Q: What does DFT-PBE give for Rb4BrF3 (Pm-3m) (remark: doubtful: the cell and its end members may not have kept one structure)?
A: The ΔH_mix relative to RbF (Fm-3m) and RbBr (Fm-3m) is 136.4 meV per atom.